Calculated properties

compound; system; theory; remark; shortest Cl_ads–Al_surf bond distance [angstrom]; maximum change in Si–Cl bond length upon adsorption [angstrom]
SiCl4 adsorbed on the clean α-Al2O3(0001) surface; undissociated, 0.73 molecules/nm²; r2SCAN+rVV10; at best metastable, as a reacted form is lower in r2SCAN+rVV10; 2.48; 0.064